* surface-hydroxylated m-HfO2(-111) (2.3 OH_t and 2.3 OH_br per nm²), surface Hf atom (bonded to 7 O; 1.8 Å below the adsorbate-free surface's top heavy atom) beside reacted acetic acid (split into C2H3O2 (on Hf) and H (on O)), coverage 0.76 × 10¹⁴ cm⁻²: HSE06 ΔSCF on r2SCAN+rVV10 geometries (remark: its lab check passed, but had no case like this; other products may be lower; less sure for a transition metal in a compound) XPS chemical shift of Hf 4f7/2 from the substrate component 0.19 eV
* hydroxylated α-cristobalite SiO2(101) (single silanols, 4.9 OH/nm²), Hf atom (in C6H20HfN3O3Zr; bonded to 3 O, and to 2 O of the surface) of the adsorbed product of the step Hf-O-H* + Zr(NMe2)4 → Hf-O-Zr(NMe2)3* + HNMe2 (earlier: HfCl4 binds at O-H and loses Cl as HCl, then H2O replaces the grafted group's Cl with OH, releasing HCl (three times)), coverage 0.61 × 10¹⁴ cm⁻²: HSE06 ΔSCF on r2SCAN+rVV10 geometries (remark: not checked against measurements; the product may have lower forms; less sure, as electrons probably drifted into a level that the hole pulls down; less sure for a transition metal in a compound) ΔBE(Hf 4f7/2) vs. gas-phase HfCl4 (reference Hf bonded to 4 Cl) -1.81 eV